Computed values

Crystal & System & Method & Remark & Result \\
\hline
non-crystalline SiO2 with 4.1 surface OH groups per square nanometer & MoCl5 adsorbed on a full inhibitor layer of HCOOH (bound by HCOOH + OH* → CHO2* + H2O; 4.1 per nm²), less one molecule per cell,, in-plane cell area 1.45 nm² & transition-state theory on r2SCAN+rVV10 & not checked against measurements; one patch of a glass that a learned potential made; the slab has a lower form; with estimated vibrations & Arrhenius activation energy of molecular desorption at 400 °C 0.97 eV; log10(ν_des / s⁻¹) for desorption of the intact molecule at 400 °C 18.1; log10 k_des (k_des in s⁻¹) for desorption of the intact molecule at 250 °C 8.7; log10 k_des (k_des in s⁻¹) for desorption of the intact molecule at 400 °C 10.8; log10 k_des (k_des in s⁻¹) for desorption of the intact molecule at 550 °C 12.1 \\
amorphous indium gallium zinc oxide with an atomic ratio of In:Ga:Zn = 4:2:3 & H atom (neighbours Zn at 1.70 Å (which has 3 O), In at 1.98 Å (5 O), In at 2.28 Å (3 O); nearest O at 2.34 and 2.53 Å) at an O vacancy holding one H (charge -1; as H on metal; the missing O was bonded to 2 In and 1 Zn; nearest metals In at 1.7 Å, In at 2.1 Å, Zn at 2.1 Å, In at 3.4 Å and In at 3.5 Å) & HSE06 on r2SCAN geometries & such values missed their lab check, which had only other elements; a learned potential made the glass; metals trap two of the electrons, and in HSE06 such forms are almost never as stable as charge +1 & C_Q(²H) 0.048 MHz; asymmetry η_Q of the quadrupole coupling tensor 0.75 \\